- NaLaSn2O6 (P4/mmm), under 12 GPa: HSE06@PBE calculated direct gap E_g,dir 4.436 eV
- rock-salt SiC (Fm-3m): PBE N(E) within ~0.2 eV of E_F 0.159 states/eV per atom, ⟨v_F⟩ 5.020 10⁵ m/s, VRH shear modulus G 197.6 GPa, E_Hill 467.4 GPa, energy relative to the R-3m phase 416.4 meV atom⁻¹, Poisson's ratio (Voigt–Reuss–Hill average) 0.183 [observed: SiC (4-layer polytype, P63mc): Young's modulus = 440 GPa (ceramic, mixed 4H/6H, powder with 0.22 wt% O, 3.19 g/cm3); SiC (α, P63mc): shear modulus = 191 GPa (polycrystal, dynamic resonance), Poisson's ratio = 0.19 (ceramic)]
- RhCu2Al3 (Fmm2): RPBE N(E) within ~0.2 eV of E_F 0.387 states/eV per atom
- HfZr3S8 (I-42m): SevenNet-0+D3(BJ) (machine-learned potential) VRH shear modulus G 15.42 GPa, E_Hill 43.63 GPa, c11 191.1 GPa, c12 87.60 GPa, c13 56.03 GPa, c33 80.44 GPa